{"compound": "VN", "space_group": "P-6m2", "system": "dissolved Be, rich limits set by the pure elements or spontaneous vacancies, ignoring other compounds", "method": "RPBE on r2SCAN geometries", "remark": "the same calculation in r2SCAN missed its lab check; a structure wasn't relaxed in its final electronic state; this route is in doubt", "equilibrium activation energy of diffusion by V vacancies, from its most stable site (V-rich) [eV]": 6.68, "equilibrium activation energy of diffusion by N vacancies, from its most stable site (V-rich) [eV]": 4.68, "equilibrium activation energy of diffusion by V vacancies, from its most stable site (N-rich) [eV]": 3.41, "equilibrium activation energy of diffusion by N vacancies, from its most stable site (N-rich) [eV]": 9.19}